Computed values

At the DFT (LDA) level, tetragonal NbCr₈ (space group I4/mmm) (remark: doubtful: it includes the strain energy of another functional's geometry) shows a formation enthalpy of 0.09 eV atom⁻¹. At the DFT-PBEsol level, orthorhombic Mn₂Nb₂Cr₃Ru (space group Pmmm) (remark: doubtful) shows a formation enthalpy of 0.06 eV atom⁻¹. According to revTPSS, tetragonal Fe₂AgSe₂ (space group I4/mmm) has a formation enthalpy of 0.03 eV atom⁻¹. According to r2SCAN+D3(BJ), WNbS4 (space group P-6m2) has a formation enthalpy of -1.11 eV atom⁻¹. At the SCAN level, monoclinic MgCd₂SSe₂ (space group Cm) (remark: doubtful: it includes the strain energy of another functional's geometry) shows a formation enthalpy of -0.99 eV atom⁻¹. At the hybrid DFT (HSE06) level, tetragonal CaLiBi (space group P4/nmm) (remark: doubtful: it includes the strain energy of another functional's geometry) shows a formation enthalpy of -0.91 eV atom⁻¹. According to MS0, cubic Ba₂IrPtS₆ (space group Fm3̄m) has a formation enthalpy of -0.68 eV atom⁻¹. At the MACE-MPA-0 (machine-learned potential) level, Sc5Rh4Pd (space group P4/mmm) shows a formation enthalpy of -1.00 eV atom⁻¹. According to PBEsol+D3, monoclinic CaPbAl₂O₅ (space group Cm) (remark: doubtful: it includes the strain energy of another functional's geometry) has a formation enthalpy of -2.72 eV atom⁻¹. At the MACE-MPA-0 (machine-learned potential) level, orthorhombic ScWCr (space group Imma) shows a formation enthalpy of 0.08 eV atom⁻¹. According to MACE-MPA-0 (machine-learned potential), hexagonal CsGdTe₂ (space group P6₃/mmc) has a formation enthalpy of -1.44 eV atom⁻¹. At the hybrid DFT (HSE06) level, monoclinic La₄NbAs₂Te (space group P2/m) (remark: doubtful: the run may have ended in a false, metastable or unconverged electronic or spin state) shows a formation enthalpy of -0.86 eV atom⁻¹. At the OFR2 level, Y4SnTe4 (space group C2/m) (remark: doubtful: it includes the strain energy of another functional's geometry) shows a formation enthalpy of -1.42 eV atom⁻¹. At the DFT (r2SCAN) level, orthorhombic NaCuZrTe₃ (space group Cmcm) shows a formation enthalpy of -0.88 eV atom⁻¹. At the DFT (LDA) level, trigonal KYCoCl₆ (space group P312) (remark: doubtful: it includes the strain energy of another functional's geometry) shows a formation enthalpy of -1.79 eV atom⁻¹. At the DFT (r2SCAN) level, hexagonal LuCoPb (space group P6₃/mmc) shows a formation enthalpy of -0.12 eV atom⁻¹. At the DFT-PBEsol level, rhombohedral Sr₈RuRhO₁₂ (space group R3̄) shows a formation enthalpy of -2.43 eV atom⁻¹. According to LAK, tetragonal ordered Sc₀.₈Al₀.₂N (space group I4/m) (remark: doubtful: it includes the strain energy of another functional's geometry) has a formation enthalpy of -1.86 eV atom⁻¹. At the hybrid DFT (HSE06) level, tetragonal CaAu₂Sn₇ (space group I4/mmm) shows a formation enthalpy of -0.11 eV atom⁻¹. According to DFT (r2SCAN), cubic Co₃Ga (space group Fm3̄m) has a formation enthalpy of -0.12 eV atom⁻¹. At the DFT (LDA) level, orthorhombic Ba₂ScBiSn₂O₉ (space group Cmmm) (remark: doubtful: it includes the strain energy of another functional's geometry) shows a formation enthalpy of -2.53 eV atom⁻¹. At the DFT-PBEsol level, L10 VRh shows a formation enthalpy of -0.37 eV atom⁻¹. At the DFT-PBEsol level, Lu2SbO2 (space group I4/mmm) shows a formation enthalpy of -2.71 eV atom⁻¹. At the DFT-PBEsol level, trigonal MgCdZn₄Te₆ (space group P3m1) shows a formation enthalpy of -0.45 eV atom⁻¹.